Calculated properties

Compound	Space group	Theory	Result
Y5Bi4Sb	Immm	r2SCAN+rVV10	formation energy -1.19 eV/atom
BaNiPuS4	P-1	r2SCAN meta-GGA	electron effective mass 5.20 m_e
CaAg2SbS4	I-4m2	r2SCAN meta-GGA	quadrupole coupling size (Sb) 64.0 MHz; highest NQR line (Sb) 19.2 MHz
KLi2AcBi2	P-3m1	r2SCAN+rVV10	energy above hull 0.0 meV/atom; cohesive energy 3.03 eV/atom; density 6.18 g/cm³; formation energy with spin-orbit coupling -0.834 eV/atom